Calculated properties

* SrCaO4 in C2/m, #12: vdW-DF3-opt1 theoretical band gap E_g 2.2 eV